Relaxed structures from a DFT study of interstitial O near the interface of SiO2 on 4H-SiC(1-100)

They can include metastable forms and reference structures, such as a clean host or a free molecule. Learned potentials proposed many of the starting structures, and made any amorphous part.

A periodic cell (C80H4O70Si112), relaxed in r2SCAN:
266
Lattice="12.3112 0 0 0 10.0772 0 -0.1149 0.7693 25.09" pbc="T T T"
Si 7.624 5.167 0.183
Si 4.527 5.274 0.178
C 7.759 7.071 0.191
C 1.486 7.17 0.239
C 4.591 7.179 0.161
H 3.014 10.026 0.21
Si 10.763 5.148 0.347
Si 1.486 5.287 0.321
C 10.748 7.041 0.373
Si 6.155 7.772 1.032
Si 6.096 2.7 1.141
Si 3.034 2.783 1.132
C 9.161 4.543 1.116
C 6.077 4.579 1.056
Si 3.049 7.76 1.139
C 6.149 9.662 1.121
C 9.198 9.661 1.09
Si 0.016 2.664 1.176
Si 9.193 2.699 1.21
C -0.001 4.542 1.185
C 3.039 4.673 1.193
Si 9.214 7.759 1.177
Si 12.29 7.762 1.185
C 3.036 9.626 1.23
C 12.272 9.644 1.201
Si 4.587 0.202 2.036
Si 7.668 0.202 2.024
C 4.558 2.102 2.012
C 7.64 2.093 2.048
Si 1.511 0.196 2.079
Si 10.735 0.192 2.062
C 1.545 2.09 2.058
C 10.754 2.084 2.054
C 6.148 7.125 2.841
Si 6.112 5.224 2.873
Si 9.185 5.218 2.905
C 3.052 7.138 2.925
C 9.21 7.118 2.934
C 12.291 7.108 2.946
Si 12.289 5.208 2.954
Si 3.048 5.252 2.954
Si 1.522 2.713 3.831
Si 4.576 2.714 3.803
Si 7.656 2.71 3.816
Si 10.747 2.708 3.825
C 1.515 4.601 3.85
C 4.59 4.605 3.808
C 7.649 4.6 3.793
C 10.73 4.596 3.811
Si 1.516 7.75 3.834
Si 7.665 7.744 3.795
Si 10.749 7.738 3.827
Si 4.605 7.754 3.782
C 1.504 9.637 3.845
C 4.6 9.643 3.81
C 7.673 9.634 3.8
C 10.735 9.627 3.827
Si 3.053 0.189 4.711
Si 6.135 0.192 4.694
Si 9.203 0.187 4.711
Si 12.277 0.189 4.721
C 3.052 2.085 4.71
C 6.121 2.085 4.686
C 9.204 2.085 4.706
C 12.282 2.087 4.71
Si 1.508 5.231 5.622
Si 4.591 5.231 5.585
Si 7.661 5.232 5.579
Si 10.737 5.23 5.593
C 1.513 7.124 5.614
C 4.6 7.128 5.571
C 7.668 7.126 5.577
C 10.747 7.122 5.602
Si 3.046 2.71 6.479
Si 6.128 2.709 6.458
Si 9.21 2.711 6.486
Si 12.275 2.712 6.485
C 3.055 4.6 6.499
C 6.124 4.597 6.463
C 9.204 4.601 6.478
C 12.268 4.601 6.498
Si 3.061 7.746 6.486
Si 9.207 7.749 6.483
Si 12.279 7.747 6.503
Si 6.136 7.75 6.468
C 3.05 9.634 6.485
C 6.138 9.638 6.471
C 9.212 9.638 6.488
C 12.276 9.635 6.496
C 4.593 2.083 7.33
C 1.496 2.085 7.36
C 7.667 2.085 7.352
C 10.748 2.093 7.395
Si 1.505 10.267 7.376
Si 4.595 10.264 7.354
Si 7.674 10.268 7.367
Si 10.747 10.271 7.392
Si 6.124 5.229 8.234
C 6.145 7.122 8.241
Si 3.055 5.227 8.286
Si 9.208 5.233 8.261
Si 12.261 5.231 8.284
C -0.039 7.124 8.289
C 3.063 7.122 8.273
C 9.211 7.127 8.262
Si 1.487 2.702 9.132
Si 4.596 2.709 9.084
Si 7.665 2.712 9.123
C 7.657 4.6 9.098
Si 4.624 7.736 9.144
C 4.599 9.621 9.122
C 7.682 9.639 9.142
Si 10.75 2.718 9.188
C 1.489 4.593 9.153
C 4.61 4.598 9.169
C 10.726 4.61 9.212
Si 1.513 7.747 9.156
Si 7.676 7.753 9.151
Si 10.729 7.753 9.184
C 1.501 9.634 9.156
C 10.754 9.643 9.174
C 3.053 2.052 9.917
C 6.112 2.075 9.963
C 9.196 2.084 10.025
Si 3.061 10.231 10.01
Si 6.131 10.268 9.997
Si 9.216 10.278 10.049
C -0.016 2.103 10.112
Si -0.024 10.275 10.087
Si 7.647 5.239 10.847
Si 1.483 5.239 10.922
C 1.518 7.13 10.935
C 4.665 7.117 10.932
C 7.681 7.138 10.937
Si 4.649 5.224 10.985
Si 10.718 5.262 11.022
C 10.711 7.155 10.994
Si 3.036 2.703 11.617
Si 6.068 2.68 11.718
C 3.034 4.592 11.749
Si 9.21 2.69 11.799
C 9.121 4.566 11.778
Si 3.111 7.701 11.779
Si -0.03 7.768 11.813
Si 6.175 7.805 11.834
C 3.075 9.572 11.795
C 6.139 9.679 11.764
C 9.221 9.698 11.84
Si -0.015 2.758 11.933
C 6.207 4.554 11.861
C -0.046 4.654 11.932
Si 9.175 7.821 11.879
C -0.02 9.63 11.885
C 4.516 2.093 12.595
C 7.604 2.12 12.635
C 1.612 2.051 12.655
C 10.734 2.091 12.721
Si 1.569 10.222 12.695
Si 4.593 10.279 12.656
Si 7.649 10.332 12.678
Si 10.761 10.295 12.796
O 8.698 4.949 13.151
O 3.281 6.931 13.236
O 12.238 7.11 13.316
Si 7.154 4.453 13.528
Si 2.99 5.339 13.457
O 6.383 7.497 13.463
O 8.973 7.566 13.512
Si 0.079 5.511 13.62
H 10.664 2.482 13.746
O 7.308 2.839 13.889
O 2.123 2.524 13.955
Si 3.767 2.776 14.132
H 4.627 9.82 14.06
O 1.561 5.25 14.199
O 1.727 9.707 14.224
O 7.609 9.723 14.193
O 4.005 4.405 14.329
Si 7.654 8.093 14.343
O 10.82 9.827 14.367
O 11.378 5.095 14.805
O 6.648 5.128 14.87
O 4.203 2.078 15.496
Si 1.758 8.996 15.674
O 2.788 7.735 15.765
O 7.646 7.816 15.936
Si 11.184 9.412 15.898
O 0.231 8.518 15.965
Si 11.331 4.691 16.372
Si 6.111 5.166 16.392
O 11.017 3.103 16.456
O 5.078 6.416 16.462
O 9.949 8.679 16.606
O 11.517 0.621 16.799
O 2.276 10.101 16.755
Si 4.197 2.843 16.925
Si 3.991 7.53 16.851
O 5.488 3.787 16.965
O 2.956 3.869 17.089
O 0.45 4.939 17.135
O 10.123 5.466 17.094
O 4.621 9.034 17.105
Si 8.499 8.36 17.248
O 7.423 5.274 17.279
Si 11.698 2.041 17.47
O 0.939 2.43 17.706
Si 3.58 10.154 17.732
Si 1.533 3.935 17.833
O 4.163 1.579 17.945
Si 8.801 5.543 18.026
O 7.769 9.649 17.962
O 3.279 7.102 18.248
O 8.672 7.153 18.354
O 11.038 2.154 18.932
O 8.901 4.378 19.166
O 3.173 9.597 19.202
O 1.809 4.339 19.372
Si 8.021 10.22 19.499
Si 3.334 8.022 19.586
O 9.596 9.809 19.605
O 7.896 1.802 19.775
O 4.805 7.804 20.208
Si 8.565 3.255 20.327
O 11.711 8.161 20.272
Si 11.285 2.16 20.535
O 2.077 7.597 20.483
O 7.022 9.329 20.47
Si 10.69 9.367 20.706
Si 1.205 4.34 20.871
O 0.212 3.074 21.02
O 11.549 10.712 21.03
O 9.917 2.804 21.104
O 0.378 5.732 21.06
Si 0.59 7.343 21.05
Si 6.112 8.113 21.107
O 6.922 6.711 21.288
O 7.774 4.192 21.434
O 2.438 4.149 21.943
O 9.723 8.913 21.901
Si 7.791 5.651 22.172
O 9.241 6.405 22.38
O 0.522 7.919 22.554
O 5.51 8.448 22.569
O 2.904 8.735 23.034
Si 9.383 7.889 23.062
O 8.32 0.902 23.193
O 6.918 10.736 23.313
Si 2.746 4.508 23.49
Si 1.394 8.733 23.626
Si 4.395 8.895 23.619
O 7.293 5.455 23.719
O 0.925 10.307 23.714
O 4.098 5.417 23.756
O 10.705 0.928 23.872
O 1.462 5.424 23.909
O 8.003 8.244 23.895
O 4.584 10.516 23.864
H 10.724 5.499 24.028
O 10.646 8.154 24.054
Si 5.901 1.127 24.519
Si 9.255 1.224 24.507
Si 12.151 1.063 24.583
O 2.872 3.264 24.574
O 5.928 2.736 24.742
O 0.031 2.685 24.787
O 9.08 2.819 24.798

A periodic cell (C80H4O70Si112, charge +1, net moment 1 μB), relaxed in r2SCAN:
266
Lattice="12.3112 0 0 0 10.0772 0 -0.1149 0.7693 25.09" pbc="T T T"
Si 7.636 5.139 0.192
Si 4.537 5.225 0.19
C 7.779 7.042 0.227
C 4.627 7.113 0.236
C 1.527 7.184 0.246
H 3.004 10.013 0.197
Si 10.758 5.129 0.332
Si 1.498 5.285 0.302
C 10.762 7.025 0.343
Si 6.127 2.671 1.112
Si 3.03 2.761 1.11
C 9.168 4.532 1.132
C 6.09 4.555 1.073
Si 6.169 7.639 1.146
C 6.02 9.509 1.115
C 9.183 9.651 1.093
Si -0.004 2.656 1.162
Si 9.204 2.691 1.22
C 0.001 4.54 1.17
C 3.04 4.651 1.193
Si 3.062 7.732 1.177
Si 9.23 7.756 1.189
Si 12.299 7.759 1.171
C 3.015 9.605 1.216
C 12.231 9.636 1.182
Si 4.535 0.183 2.04
Si 7.638 0.177 1.959
C 1.535 2.075 2.034
C 4.569 2.073 1.973
C 7.642 2.06 2.042
Si 1.479 0.184 2.053
Si 10.712 0.183 2.067
C 10.754 2.075 2.071
Si 6.116 5.174 2.896
Si 9.19 5.201 2.911
Si 12.288 5.196 2.943
C 3.057 7.115 2.948
C 6.154 7.065 2.916
C 9.216 7.102 2.938
C 12.29 7.096 2.934
Si 3.048 5.226 2.954
Si 1.515 2.695 3.815
Si 4.577 2.687 3.784
Si 7.658 2.678 3.814
Si 10.746 2.693 3.831
C 1.512 4.584 3.844
C 4.586 4.573 3.812
C 7.658 4.567 3.8
C 10.734 4.582 3.814
Si 1.509 7.735 3.835
Si 4.599 7.729 3.81
Si 7.673 7.719 3.813
Si 10.753 7.724 3.83
C 1.491 9.622 3.827
C 4.585 9.62 3.81
C 7.635 9.608 3.759
C 10.725 9.612 3.827
Si 3.037 0.171 4.705
Si 6.12 0.173 4.687
Si 9.186 0.17 4.692
Si 12.268 0.175 4.716
C 3.049 2.065 4.694
C 6.116 2.063 4.68
C 9.201 2.064 4.706
C 12.282 2.071 4.709
Si 1.505 5.216 5.618
Si 4.588 5.21 5.588
Si 7.664 5.211 5.582
Si 10.739 5.217 5.593
C 1.509 7.11 5.614
C 4.597 7.108 5.587
C 7.674 7.107 5.588
C 10.748 7.108 5.604
Si 3.044 2.695 6.468
Si 6.125 2.693 6.452
Si 9.208 2.694 6.483
Si 12.276 2.698 6.482
C 3.051 4.585 6.497
C 6.124 4.581 6.463
C 9.207 4.584 6.479
C 12.268 4.587 6.498
Si 3.055 7.731 6.491
Si 6.136 7.734 6.474
Si 9.209 7.734 6.486
Si 12.278 7.734 6.505
C 3.043 9.62 6.481
C 6.133 9.622 6.465
C 9.2 9.622 6.474
C 12.273 9.621 6.491
C 4.59 2.07 7.325
C 7.663 2.072 7.348
Si 4.59 10.252 7.35
C 1.497 2.071 7.356
C 10.747 2.079 7.391
Si 1.501 10.254 7.375
Si 7.669 10.255 7.362
Si 10.742 10.258 7.383
Si 6.123 5.219 8.233
C 6.146 7.111 8.245
Si 3.053 5.217 8.284
Si 9.209 5.223 8.259
Si 12.263 5.221 8.281
C -0.039 7.112 8.29
C 3.061 7.111 8.276
C 9.212 7.116 8.265
Si 1.488 2.693 9.127
Si 4.592 2.702 9.079
Si 7.663 2.704 9.116
C 7.657 4.591 9.097
Si 4.623 7.729 9.146
C 4.599 9.613 9.119
C 7.681 9.631 9.139
Si 10.755 2.707 9.179
C 1.489 4.583 9.152
C 4.61 4.591 9.169
C 10.727 4.598 9.21
Si 1.512 7.738 9.158
Si 7.677 7.745 9.152
Si 10.73 7.742 9.184
C 1.5 9.625 9.155
C 10.753 9.631 9.167
C 3.053 2.046 9.917
C 6.112 2.069 9.959
C 9.196 2.075 10.018
Si 3.061 10.225 10.009
Si 6.13 10.262 9.994
Si 9.219 10.266 10.045
C -0.016 2.092 10.108
Si -0.025 10.265 10.084
Si 7.645 5.239 10.84
Si 1.484 5.235 10.921
C 1.518 7.125 10.936
C 4.667 7.117 10.936
C 7.682 7.134 10.939
Si 4.644 5.224 10.984
Si 10.727 5.253 11.014
C 10.711 7.144 10.995
Si 3.037 2.704 11.616
Si 6.061 2.684 11.707
C 3.033 4.592 11.75
Si 9.225 2.68 11.779
C 9.114 4.56 11.78
Si 3.109 7.701 11.783
Si -0.03 7.761 11.817
Si 6.178 7.804 11.841
C 3.078 9.572 11.792
C 6.142 9.682 11.765
C 9.226 9.691 11.838
Si -0.012 2.753 11.926
C -0.046 4.646 11.93
C 6.21 4.553 11.86
Si 9.177 7.813 11.883
C -0.019 9.624 11.882
C 4.519 2.096 12.596
C 7.601 2.12 12.638
C 1.615 2.046 12.658
C 10.732 2.083 12.718
Si 1.57 10.215 12.696
Si 4.593 10.281 12.659
Si 7.66 10.324 12.678
Si 10.768 10.287 12.802
O 8.714 4.935 13.143
O 3.276 6.939 13.242
O 12.236 7.104 13.317
Si 7.157 4.466 13.521
Si 2.987 5.346 13.46
O 6.39 7.5 13.468
O 8.974 7.558 13.514
Si 0.075 5.506 13.623
H 10.659 2.482 13.74
O 7.355 2.842 13.87
O 2.125 2.522 13.952
Si 3.768 2.788 14.135
H 4.629 9.825 14.064
O 1.559 5.246 14.197
O 1.734 9.694 14.216
O 7.619 9.726 14.192
O 4.012 4.417 14.319
Si 7.662 8.096 14.353
O 10.829 9.837 14.372
O 11.365 5.083 14.791
O 6.676 5.127 14.869
O 4.214 2.115 15.503
Si 1.768 9.024 15.689
O 2.789 7.76 15.812
O 7.66 7.841 15.947
Si 11.193 9.447 15.914
O 0.241 8.557 15.987
Si 11.316 4.721 16.372
Si 6.12 5.212 16.387
O 5.11 6.478 16.394
O 10.984 3.141 16.492
O 9.958 8.712 16.616
O 2.295 10.163 16.726
O 11.513 0.666 16.802
Si 4.042 7.587 16.846
Si 4.192 2.898 16.929
O 5.476 3.849 16.962
O 2.939 3.909 17.086
O 0.439 4.979 17.116
O 10.115 5.528 17.068
O 4.649 9.105 17.063
O 7.421 5.323 17.284
Si 8.508 8.401 17.259
Si 11.681 2.078 17.496
O 0.919 2.478 17.727
Si 3.602 10.216 17.702
Si 1.517 3.983 17.835
O 4.175 1.636 17.942
Si 8.806 5.594 18.019
O 7.788 9.699 17.963
O 3.447 7.137 18.285
O 8.675 7.198 18.368
O 11.021 2.174 18.96
O 8.921 4.43 19.154
O 3.189 9.651 19.16
O 1.774 4.418 19.368
Si 8.028 10.284 19.496
Si 3.362 8.099 19.589
O 9.597 9.845 19.64
O 7.91 1.864 19.752
Si 8.549 3.32 20.311
O 2.043 7.659 20.37
O 4.744 7.943 20.395
O 11.672 8.215 20.488
O 7.029 9.405 20.473
Si 11.259 2.229 20.562
Si 10.648 9.45 20.798
Si 1.201 4.397 20.878
O 0.182 3.153 21.028
O 11.509 0.716 21.102
O 9.883 2.87 21.125
O 0.408 5.802 21.13
Si 0.643 7.406 21.105
Si 6.109 8.255 21.182
O 7.745 4.276 21.398
O 6.862 6.819 21.372
O 2.449 4.165 21.923
O 9.617 9.062 21.983
Si 7.763 5.717 22.163
O 9.215 6.478 22.348
O 5.407 1.562 22.369
O 0.863 7.975 22.594
O 5.643 8.7 22.68
Si 9.361 7.933 23.069
O 3.124 9.254 23.351
Si 2.761 4.487 23.471
O 7.798 1.05 23.613
Si 6.242 1.573 23.664
O 7.313 5.477 23.72
Si 1.55 8.891 23.698
O 0.846 10.365 23.709
O 4.113 5.395 23.763
O 10.563 0.892 23.858
O 1.479 5.405 23.905
Si 4.637 9.01 23.863
H 10.693 5.475 24.014
O 10.669 8.127 24.026
O 8.013 8.286 23.966
Si 9.123 1.248 24.512
Si 12.026 1.065 24.56
O 2.871 3.241 24.557
O 6.11 2.826 24.698
O 5.506 10.385 24.685
O -0.067 2.681 24.771
O 9.147 2.856 24.803

A periodic cell (C80H4O70Si112, charge -1, net moment 1 μB), relaxed in r2SCAN:
266
Lattice="12.3112 0 0 0 10.0772 0 -0.1149 0.7693 25.09" pbc="T T T"
Si 7.662 5.126 0.149
Si 4.548 5.244 0.112
C 4.649 7.174 0.126
C 7.796 7.035 0.202
C 1.54 7.184 0.221
H 3.077 10.026 0.173
Si 10.788 5.127 0.33
Si 1.508 5.296 0.313
C 10.779 7.02 0.338
C 6.104 4.531 1.006
Si 6.199 7.717 1.044
Si 6.153 2.63 1.06
Si 3.059 2.768 1.104
C 9.194 4.516 1.114
Si 3.104 7.748 1.112
Si 0.026 2.65 1.167
Si 9.233 2.674 1.212
C 0.022 4.533 1.18
C 3.068 4.663 1.165
Si 9.254 7.73 1.188
Si 0.01 7.753 1.155
C 3.078 9.615 1.192
C 9.263 9.622 1.209
C 12.288 9.632 1.2
C 6.177 9.534 1.369
Si 1.543 0.182 2.044
Si 4.611 0.186 2.02
C 1.57 2.077 2.034
C 4.599 2.077 1.956
C 7.675 2.058 2.039
Si 7.718 0.169 2.071
Si 10.78 0.169 2.11
C 10.787 2.066 2.075
Si 6.142 5.177 2.843
Si 0.003 5.193 2.944
Si 3.082 5.236 2.929
Si 9.216 5.19 2.9
C 0.008 7.093 2.925
C 3.091 7.124 2.905
C 6.181 7.074 2.856
C 9.245 7.085 2.941
Si 1.551 2.698 3.812
Si 4.612 2.689 3.767
Si 7.685 2.683 3.805
Si 10.778 2.692 3.832
C 1.547 4.588 3.834
C 4.618 4.578 3.787
C 7.678 4.569 3.783
C 10.761 4.578 3.814
Si 1.548 7.736 3.81
Si 4.638 7.734 3.773
Si 7.698 7.714 3.799
Si 10.784 7.718 3.828
C 1.538 9.623 3.822
C 4.62 9.625 3.814
C 7.71 9.606 3.846
C 10.78 9.607 3.862
Si 0.008 0.173 4.725
Si 3.079 0.172 4.702
Si 6.159 0.17 4.697
Si 9.241 0.168 4.731
C 0.008 2.072 4.71
C 3.085 2.069 4.687
C 6.147 2.064 4.675
C 9.232 2.065 4.708
Si 1.537 5.218 5.608
Si 4.62 5.213 5.568
Si 7.688 5.211 5.57
Si 10.766 5.215 5.592
C 1.541 7.112 5.597
C 4.626 7.11 5.564
C 7.699 7.104 5.58
C 10.778 7.106 5.603
Si 6.153 2.694 6.447
Si -0.003 2.7 6.482
Si 3.078 2.698 6.462
Si 9.236 2.697 6.484
C -0.013 4.59 6.494
C 3.084 4.588 6.486
C 6.15 4.582 6.455
C 9.23 4.586 6.476
Si 0 7.735 6.498
Si 3.087 7.733 6.474
Si 6.162 7.735 6.462
Si 9.237 7.734 6.482
C 0.003 9.623 6.499
C 3.075 9.623 6.48
C 6.16 9.623 6.474
C 9.243 9.623 6.502
C 4.619 2.072 7.324
C 7.69 2.075 7.348
C 1.531 2.075 7.354
C 10.778 2.083 7.39
Si 1.538 10.257 7.377
Si 4.618 10.253 7.351
Si 7.699 10.257 7.366
Si 10.781 10.26 7.393
Si 6.148 5.22 8.228
C 6.168 7.113 8.233
Si -0.023 5.223 8.28
Si 3.082 5.219 8.276
Si 9.231 5.224 8.261
C -0.011 7.116 8.284
C 3.085 7.114 8.262
C 9.237 7.118 8.26
Si 1.518 2.697 9.127
Si 4.62 2.704 9.081
Si 7.686 2.708 9.12
C 1.518 4.588 9.145
C 7.678 4.595 9.101
Si 4.644 7.73 9.133
Si 7.699 7.747 9.141
C 4.62 9.616 9.118
C 7.704 9.634 9.138
Si 10.777 2.713 9.182
C 4.635 4.593 9.164
C 10.751 4.605 9.208
Si 1.539 7.742 9.155
Si 10.756 7.747 9.181
C 1.53 9.629 9.156
C 10.783 9.637 9.171
C 3.082 2.05 9.921
C 6.133 2.075 9.966
C 9.219 2.084 10.015
Si 3.087 10.229 10.015
Si 6.151 10.268 9.991
Si 9.241 10.277 10.04
C 0.013 2.097 10.1
Si 0.005 10.27 10.084
Si 1.509 5.239 10.917
Si 7.662 5.24 10.856
C 1.541 7.13 10.934
C 4.68 7.117 10.915
C 7.701 7.139 10.92
Si 4.672 5.223 10.986
Si 10.739 5.262 11.022
C 10.734 7.155 10.988
Si 3.065 2.706 11.626
Si 6.088 2.688 11.729
C 3.058 4.595 11.745
Si 9.228 2.699 11.789
C 9.137 4.574 11.784
Si 3.133 7.705 11.777
Si -0.011 7.764 11.821
Si 6.189 7.805 11.807
C 3.096 9.576 11.801
C 6.156 9.68 11.753
C 9.246 9.701 11.825
Si 0.01 2.766 11.918
C 6.226 4.56 11.879
C -0.018 4.656 11.915
Si 9.195 7.824 11.864
C 0.005 9.63 11.88
C 1.633 2.06 12.649
C 4.538 2.097 12.619
C 7.628 2.121 12.628
C 10.757 2.108 12.692
Si 1.587 10.233 12.699
Si 4.616 10.282 12.662
Si 7.671 10.334 12.658
Si 10.786 10.317 12.775
O 8.715 4.941 13.161
O 3.312 6.938 13.23
O 12.244 7.097 13.319
O 6.383 7.472 13.423
Si 3.011 5.348 13.454
O 8.976 7.564 13.486
Si 7.177 4.451 13.582
Si 0.092 5.492 13.621
H 10.691 2.49 13.721
O 2.136 2.537 13.949
O 7.335 2.824 13.888
H 4.658 9.816 14.064
Si 3.778 2.791 14.162
O 1.584 5.265 14.187
O 7.614 9.714 14.16
O 1.735 9.753 14.235
O 4.022 4.42 14.329
Si 7.644 8.081 14.302
O 10.869 9.915 14.347
O 11.395 4.994 14.758
O 6.696 5.077 14.956
O 4.171 2.134 15.555
O 2.769 7.8 15.748
Si 1.747 9.072 15.704
O 7.556 7.807 15.875
Si 11.125 9.524 15.907
O 0.204 8.679 16.023
Si 11.193 4.771 16.37
O 5.091 6.448 16.439
O 9.848 8.736 16.431
Si 6.162 5.201 16.501
O 10.764 3.217 16.578
O 10.009 5.723 16.846
Si 3.986 7.544 16.819
O 2.293 10.161 16.785
O 11.267 0.722 16.865
Si 4.13 2.88 17.006
O 5.379 3.88 17.045
O 0.339 4.946 17.13
Si 8.427 8.426 17.135
O 4.62 9.041 17.109
O 2.795 3.771 17.223
O 7.43 5.302 17.437
Si 11.382 2.13 17.603
O 0.646 2.443 17.833
O 7.685 9.726 17.82
Si 3.6 10.161 17.765
Si 1.332 3.906 17.904
O 4.178 1.582 17.993
Si 8.896 5.712 18.108
O 3.226 7.088 18.18
O 8.61 7.34 18.289
O 10.676 2.192 19.048
O 3.197 9.555 19.218
O 9.361 4.917 19.342
Si 7.884 10.083 19.408
O 1.533 4.299 19.461
Si 3.255 7.957 19.547
O 9.467 9.72 19.581
O 7.629 1.586 19.806
O 4.668 7.617 20.238
O 6.892 9.136 20.317
O 1.946 7.561 20.372
O 11.588 8.146 20.391
Si 10.905 2.148 20.649
Si 10.552 9.364 20.718
Si 0.915 4.304 20.954
Si 6.033 7.952 21.029
O 11.417 10.708 21.002
Si 7.895 2.558 21.126
O 12.075 3.172 21.14
Si 0.518 7.351 21.086
O 0.26 5.764 21.209
O 6.872 6.596 21.239
O 9.485 2.327 21.444
O 7.701 4.158 21.375
O 9.567 9.002 21.95
O 2.205 4.024 21.973
O 6.695 2.007 22.122
Si 7.826 5.597 22.083
O 9.241 6.413 22.302
O 5.533 8.365 22.508
O 0.677 7.976 22.561
Si 9.346 7.864 23.037
O 3.023 9.048 23.138
Si 2.667 4.463 23.461
Si 6.392 1.491 23.613
Si 1.486 8.829 23.633
Si 4.573 8.986 23.614
O 4.042 5.37 23.703
O 7.379 5.424 23.68
O 0.87 10.349 23.707
O 5.14 10.528 23.777
O 10.589 0.828 23.919
O 1.429 5.419 23.913
O 7.985 8.181 23.901
O 7.792 0.738 23.953
H 10.735 5.465 24.014
O 10.639 8.097 24.008
Si 12.063 1.046 24.578
Si 9.177 1.152 24.642
O 2.844 3.234 24.555
O 6.092 2.717 24.655
O -0.048 2.668 24.776
O 9.142 2.783 24.808
